RuCo4Si10 [Immm], -0.75% biaxial strain in the (001) plane by LDA => density of states within about 0.4 eV of the Fermi energy 0.423 states/eV per atom
TaNb3S8 [P2/m] by LDA => density of states within about 0.4 eV of the Fermi energy 0.575 states/eV per atom
In₃Al₃N₅P [P3m1], +0.8% biaxial strain in the (0001) plane by r2SCAN => density of states within about 0.4 eV of the Fermi energy 0.081 states/eV per atom, mean biaxial stress (tension positive) 1.766 GPa
zirconium titanium silicide (ZrTi₃Si₈) [C222] by PBEsol => density of states within about 0.4 eV of the Fermi energy 0.343 states/eV per atom
hafnium molybdenum nitride (HfMo₂N₃) [P6̄m2] by PBEsol => density of states within about 0.4 eV of the Fermi energy 0.407 states/eV per atom
tungsten molybdenum rhenium sulfide (WMo₂ReS₈) [Cm], -1.5% uniaxial strain along [010] by r²SCAN+D3(BJ) => density of states within about 0.4 eV of the Fermi energy 0.216 states/eV per atom, E(ε) − E(0) 2.199 meV/atom, uniaxial stress (+ tensile, − compressive) -2.747 GPa
Ge₃C [Cm] by LDA => density of states within about 0.4 eV of the Fermi energy 0.162 states/eV per atom
hafnium niobium oxide (HfNb₃O₈) [Immm], -0.8% biaxial strain in the (001) plane by PBE => density of states within about 0.4 eV of the Fermi energy 0.466 states/eV per atom
cobalt nickel silicide (Co₃NiSi₈) [R3̄m], -3% biaxial strain in the (0001) plane, other dimensions held by r2SCAN => density of states within about 0.4 eV of the Fermi energy 0.231 states/eV per atom
W₃NbSe₅Te₃ [P3m1] by rev-vdW-DF2 (remark: doubtful) => density of states within about 0.4 eV of the Fermi energy 0.298 states/eV per atom
Ta-Co-Al compound Ta₃Co₈Al [C2/m], at 4.5 GPa by PW91 => density of states within about 0.4 eV of the Fermi energy 0.664 states/eV per atom
hafnium titanium silicide (HfTi₃Si₄) [Pmc2₁] by RPBE => density of states within about 0.4 eV of the Fermi energy 0.390 states/eV per atom